{"formula": "4H-SiC", "sg": "P63mc", "case": "Ni on C's site, 4H polytype, quasi-cubic (k) C site, charge +2, Ni relaxed off the site, like an interstitial beside a vacancy, no free-carrier scattering, 1e20 defects/cm³, averaged over directions", "xc": "HSE06 (partly with r2SCAN force constants) + T-matrix and Boltzmann transport", "remark": "the same calculation in r2SCAN missed its lab check on dopants that give free carriers; the defect's scattering is probably a little low; from a small supercell, whose images affect the defect strongly", "lattice thermal conductivity κL at 200 K [W/m·K]": 222, "lattice thermal conductivity κL at 400 K [W/m·K]": 110, "lattice thermal conductivity κL at 600 K [W/m·K]": 79.3}